crystal  space group  method  number of 5p electrons per cesium atom in filled states  occupied Cs 5p band center relative to the valence band maximum [eV]  number of 3p electrons per potassium atom in filled states  occupied K 3p band center relative to the valence band maximum [eV]  number of 5d electrons per cerium atom in filled states  occupied Ce 5d band center relative to the valence band maximum [eV]
CsKCeF6  P-31c, no. 163  r2SCAN  6.0  -3.94  6.0  -9.11  1.2  -1.51